DFT results

At the vdW-DF-cx level, Cd2Hg3SSeTe3 in Cm shows an energy of mixing ΔE_mix (reference states: Cd5SSeTe3 and Hg5SSeTe3, both in space group Cm) of -8.816 meV atom⁻¹.